BaTiO3 (Pm), neutral O vacancy (next to 2 Ti), under -1% of biaxial strain in the (001) plane, 30-atom cell | DFT (PBEsol) (remark: doubtful: the moment doesn't fit the electron count, so bands are partly filled on this k-mesh) | net spin moment of the cell: 1.418 μB | largest spin moment on one atom: 0.257 μB
CsNbWO6 (Imma), neutral Cs vacancy, 36-atom cell | r2SCAN meta-GGA | net spin moment of the cell: 0.999 μB | largest spin moment on one atom: 0.161 μB
α-sodium molybdate, Nb_Mo center, 1 in 4 | DFT (PBEsol) | net spin moment of the cell: 1 μB | largest spin moment on one atom: 0.178 μB
ordered Ge0.5Si2.5N4 (I-4), Sb_Si center (site 2 of 2), 1 in 10 | r2SCAN meta-GGA | net spin moment of the cell: 1 μB | largest spin moment on one atom: 0.182 μB